DFT results

We ran r2SCAN meta-GGA on AlCl6LiYb in P-31c and found that its magnitude of e²qQ/h at the Cl site is 21.7 MHz and its highest Cl NQR frequency is 11.4 MHz. We ran r2SCAN+rVV10 on AgNbS4Tl2 in Fddd and found that its hole effective mass along b is 0.69 m₀, its hole effective mass along a is 0.83 m₀ and its hole effective mass along c is 1.2 m₀.